Crystal; Symmetry; Method; 450 nm reflectance [%]; 550 nm reflectance [%]; 633 nm reflectance [%]; 650 nm reflectance [%]
tetragonal Ir4 Sn6 Y1; I4̄2m; r2SCAN; 47; 43; 41; 41
tetragonal Dy1 Ni10 Si2; P4/nmm; r2SCAN; 59; 60; 61; 61
In3Ga8; Immm; r2SCAN; 78; 78; 76; 76
monoclinic Ru1 Sc3 Zr1; C2/m; r2SCAN; 49; 52; 54; 54
hexagonal As1 Ni1 Pu1; P6₃/mmc; r2SCAN; 44; 45; 49; 49
orthorhombic Ge5 Ni3 Sr2; Ibam; r2SCAN; 40; 45; 53; 54
BaPd4CuSb2; R-3m; r2SCAN; 42; 52; 52; 52
orthorhombic In1 Rh2 Sn2; Pmmn; r2SCAN; 49; 51; 51; 52
tetragonal Hf3 Ir2 Mn1; P4/mmm; r2SCAN; 50; 47; 49; 49
Heusler LiPd₂Ge; Fm3̄m; r2SCAN; 33; 49; 66; 70
VRh2Pt; Amm2; r2SCAN; 73; 72; 71; 70
hexagonal Nb4 Ru1 S8; P6₃/mmc; r2SCAN; 38; 38; 32; 32
rhombohedral Ni1 Pd4; R3̄m; r2SCAN; 65; 68; 71; 72
hexagonal Ni2 Pd1 Zn3 Zr3; P6̄2m; r2SCAN; 54; 57; 56; 55
orthorhombic Cu₂C₂N₃H₂Cl₂; Imma; r2SCAN; 12; 10; 8; 8
tetragonal Ag3 Cu1 Zn12; P4/mmm; r2SCAN; 78; 79; 79; 79